Simulation summary

compound  space group  case  functional  remark  result
NiSi  Pnma  N-O pair (N off-centre on a vacant Ni site and O off-centre on a vacant Ni site), MnP type structure, 96-site supercell, 2.45 Å apart, on lattice sites 2.65 Å apart, sharing 1 host neighbour, N beside 4 Si, O beside 3 Si  PBEsol on rescaled r2SCAN geometries  not checked against measurements; may include binding to the vacancies beside the guests; the interaction reaches far, so further shells and periodic images may matter  E_b (positive if bound) 1.618 eV
fluorine-terminated m-HfO2(001) with a bridging F density of 7.6 nm⁻²  -  surface Hf atom (bonded to 4 O and 2 F, and to N of the adsorbate; 1.0 Å below the adsorbate-free surface's top heavy atom) beside intact adsorbed pyridine, θ = 0.95 nm⁻²  r2SCAN ΔSCF on r2SCAN+rVV10 geometries  its lab check passed, but had no case like this; one of several forms of this termination; the surface is metastable, as it has a lower form; less sure for a transition metal in a compound  Hf 4f7/2 binding energy shift relative to the substrate peak 0.02 eV; Hf 4f7/2 core-level shift excluding final-state screening, relative to the same line of the substrate -0.21 eV; final-state (screening) contribution to the Hf 4f7/2 binding energy shift from the substrate line 0.23 eV
bare GaAs (110) substrate  -  Ga atom (bonded to 3 C, and to As of the surface) of intact adsorbed GaEt3, θ = 0.74 nm⁻²  r2SCAN ΔSCF on r2SCAN+rVV10 geometries  its lab check passed, but had no case like this; its calibration, in a metal, may not carry over; at best metastable, as a reacted form is lower  Ga 2p3/2 binding energy (referenced to the vacuum level of the adsorbate-free surface, calibrated to one measured line) 1120.85 eV
a-As2Se3  -  reaction Se-Se + HCl → Se-Cl + H-Se of one molecule with one Se-Se bond, at one 2.35 Å bond picked for a low transition state and for a low product, with the attacked Se bonded to 1 Se and 1 As, and the leaving Se to 1 Se and 1 As at an angle of 92° to the bond  transition-state theory on r2SCAN+rVV10  not checked against measurements; a learned potential made the glass; the highest of 2 saddles; no tunnelling or back reaction  log10 of the pre-exponential factor in s⁻¹ at 25 °C, including the zero-point contribution 12.7; decadic logarithm of the rate coefficient in s⁻¹ for a molecule in the site neighbouring the bond at 400 °C 8.0; log10 of the number of reactions per bond per second at 400 °C when equilibrated with the gas at 1 bar -0.2; log10 of the pre-exponential factor in s⁻¹ at 400 °C, including the zero-point contribution 12.2; decadic logarithm of the rate coefficient in s⁻¹ for a molecule in the site neighbouring the bond at 900 °C 9.7; log10 of the number of reactions per bond per second at 900 °C when equilibrated with the gas at 1 bar 2.1
F-decorated V_O near the interface of SiO2 on Si0.75Ge0.25(001) strained to match Si  -  0.4 Å deep in a-SiO2, measured from interface 1  DFT-HSE06  one site in one model; its depth differs with its charge  net spin magnetic moment in charge state -1 0.00 Bohr magnetons; minimum bond length at the F atom (F–Si bond), charge state -1 1.586 angstrom; IAO charge of the F atom, charge state -1 -0.55 e
gas-phase reaction AlH(CH3)(NH2) + NH3 → AlH(NH2)2 + CH4  -  -  ωB97X-D3(BJ)  -  298 K reaction entropy at 1 bar -19.0 J/(mol K); ZPE contribution to the enthalpy of reaction 0.8 kJ mol⁻¹
α-cristobalite SiO2(101) surface with 4.9 single silanol groups per nm²  -  N atom (in C8H21N2Sn; bonded to 2 C and Sn; accepting an H bond from O; one of 2 alike) of the adsorbed product of the step O-H* + Sn(tBu)(NMe2)3 → O-Sn(tBu)(NMe2)2* + HNMe2, θ = 0.61 nm⁻²  PBEsol ΔSCF on r2SCAN+rVV10 geometries  not checked against measurements; the product may have lower forms  core-level N 1s binding-energy shift (relative to N bonded to 2 C and Sn in gaseous Sn(tBu)(NMe2)3) 0.93 eV
zinc blende ZnSe  F-43m  aluminum on the zinc site (Al(Zn)), q = +1, no scattering by free electrons or holes  r2SCAN + T-matrix and Boltzmann transport  this method missed its lab check on dopants that give free carriers; the defect's scattering is probably a little low  κ_ph (T = 300 K, n_def = 1 × 10¹⁷ cm⁻³) 18.2 W/m-K; lattice thermal conductivity at room temperature for a defect concentration of 1 × 10¹⁸ cm⁻³ 18.1 W/m-K; κ_lat(300 K) at a defect concentration of 1×10¹⁹ cm⁻³ 17.8 W/m-K; k_ph (300 K, defect conc. 1e20 cm⁻³) 15.9 W/m-K; lattice part of the thermal conductivity at room temperature with 1 × 10²¹ defects per cm³ 10.6 W/m-K
gas-phase dissociation Mg(NMe2)(OH)⁺ → Mg(OH) + NMe2⁺ (rearranged)  -  -  ωB97M-V//ωB97X-D3(BJ)  not checked against measurements; a structure keeps a stray imaginary mode  dissociation energy at 0 K 1.31 eV
HCOOH* → HCOO* + H* on Ru(0001) with 1.3 2,4-dimethylpentadienyl ligands per nm² preadsorbed  -  1.59 nm² cell, dmpd: 2,4-dimethylpentadienyl  RPBE//rev-vdW-DF2  any barrier to entering the layer is left out  transition-state energy relative to the gas-phase reactant 0.16 eV
a-InGaZnO (In:Ga:Zn = 1:3:6)  -  O atom (bonded to 1 Ga and 2 Zn at 1.84 to 1.94 Å), quenched structure 7, no defects  r2SCAN with semicore states  such values missed their lab check; a learned potential made the glass  ¹⁷O quadrupole coupling constant (C_Q) 3.17 MHz
alpha-alumina  -  lanthanum-oxygen pair (La(Al)–O(i)), minimum-energy configuration at every charge state  DD-r2SCAN  not checked against measurements  charge-state transition level (0/-2) referenced to the VBM 5.38 eV; pressure coefficient of the (0/-2) transition level relative to the valence band maximum 7 meV/GPa; d[E_C − ε(0/-2)]/dP 43 meV/GPa